We ran DFT-r2SCAN on Li<sub>5</sub>Ir<sub>2</sub>AlSi<sub>2</sub> (R-3m, No. 166) (element: Al) and found that its average screening-induced shift of the aluminum 2p3/2 level is 0.43 eV.